{"formula": "UO2Cl2", "sg": "Pnma, No. 62", "xc": "hybrid DFT (HSE06)", "calculated bandgap [eV]": 3.45}
{"formula": "Bi2Zr6O15", "sg": "P-1, No. 2", "xc": "DFT (r2SCAN)", "calculated bandgap [eV]": 2.95}
{"formula": "EuCu6HfSb6F42", "sg": "R-3, No. 148", "xc": "hybrid DFT (HSE06)", "calculated bandgap [eV]": 0.29}
{"formula": "Be4Te3Se", "sg": "I-42m, No. 121", "xc": "hybrid DFT (HSE06)", "calculated bandgap [eV]": 2.76}
{"formula": "Ni16Ge15Bi", "sg": "Pm, No. 6", "xc": "DFT (r2SCAN)", "calculated bandgap [eV]": 0.00}
{"formula": "VAlB3", "sg": "P-3m1, No. 164", "xc": "DFT (r2SCAN)", "calculated bandgap [eV]": 0.00}
{"formula": "EuHg7Zn8Se8S8", "sg": "R3m, No. 160", "xc": "HSEsol", "calculated bandgap [eV]": 0.44}
{"formula": "Al4Si33C36", "sg": "P3m1", "xc": "hybrid DFT (HSE06)", "calculated bandgap [eV]": 2.59}
{"formula": "MgTaIrZn", "sg": "F-43m, No. 216", "xc": "DFT (r2SCAN)", "calculated bandgap [eV]": 0.09}
{"formula": "Sr2MgCdAs2Te", "sg": "R3m, No. 160", "xc": "G0W0 with spin-orbit coupling", "calculated bandgap [eV]": 1.65}
{"formula": "Sc2Ge2O7", "sg": "C2/c, No. 15", "xc": "hybrid DFT (HSE06)", "calculated bandgap [eV]": 6.31}
{"formula": "ZnNiF6", "sg": "R-3, No. 148", "xc": "hybrid DFT (HSE06)", "calculated bandgap [eV]": 3.72}
{"formula": "In5Os(BO3)6", "sg": "P-3, No. 147", "xc": "DFT (r2SCAN)", "calculated bandgap [eV]": 0.87}
{"formula": "Cu2ReCl6", "sg": "P-1, No. 2", "xc": "r2SCAN+rVV10", "calculated bandgap [eV]": 0.85}
{"formula": "Sr23HgSi8O40", "sg": "P4, No. 75", "xc": "hybrid DFT (HSE06)", "calculated bandgap [eV]": 4.58}
{"formula": "Zn4PdO6", "sg": "C2/m, No. 12", "xc": "hybrid DFT (HSE06)", "calculated bandgap [eV]": 2.84}
{"formula": "Al2S3", "sg": "Cc, No. 9", "xc": "GW (G0W0 from r2SCAN)", "calculated bandgap [eV]": 4.80, "experimental value": "Al2S3 (P61): band gap = 4.1 eV"}
{"formula": "Ba2AsCl", "sg": "R-3m, No. 166", "xc": "HSE06+D3", "calculated bandgap [eV]": 1.69}
{"formula": "PtMo12S24", "sg": "P3m1, No. 156", "xc": "HSE06+D3", "calculated bandgap [eV]": 1.00}
{"formula": "Cs3TiF7", "sg": "P4/mbm", "xc": "hybrid DFT (HSE06)", "calculated bandgap [eV]": 5.14}
{"formula": "Cd2Ge2AsP3", "sg": "C2", "xc": "hybrid DFT (HSE06)", "calculated bandgap [eV]": 1.35}
{"formula": "LaAuO", "sg": "P4/nmm, No. 129", "xc": "G0W0 with spin-orbit coupling", "calculated bandgap [eV]": 0.64}
{"formula": "LiMg2AlS4", "sg": "Pmn21, No. 31", "xc": "hybrid DFT (HSE06)", "calculated bandgap [eV]": 4.95}
{"formula": "1T-TiSeS", "xc": "r2SCAN+rVV10", "calculated bandgap [eV]": 0.00}